First-principles data

clean Ru(0001), reaction Hf(NMe2)4 → C8H23HfN4* + H* (by C-H scission; Hf(NMe2)4 = tetrakis(dimethylamido)hafnium) at a full inhibitor layer of 3-hexyne (bound by hexyne → C6H9* + ½ H2; 3.2 per nm²), 1.57 nm² periodic slab, gas held at 10 Pa by transition-state theory on optB88-vdW//r2SCAN+rVV10 (remark: not checked against measurements; with estimated vibrations) -> Arrhenius activation energy at 250 °C, relative to the adsorbed state 1.83 eV, log k (base 10, k in s⁻¹) for the surface reaction from the adsorbed state at 250 °C -9.0, log10 of the probability of reaction per gas-surface collision at 250 °C -18.9